Computed values

Bi5La3Mg in P6_3/mcm was studied in r2SCAN+rVV10, where its bulk modulus B equals 56 GPa.
Within r2SCAN+rVV10 with HSE06 band edges, the Rh(111)–ZrSiO4(101) interface is found to have a φBn of 3.50 eV.
a MgNi16Y2(10-10) slab in R3m was studied in DFT-r2SCAN, where its specific surface energy equals 2.10 J/m2.
Within r2SCAN+rVV10, the Cu(100) [Fm-3m]/SrCO3(101) [Pnma] interface (remark: this method failed a lab check: work of separation) is found to have a work of separation (WoS) of 0.638 J/m2.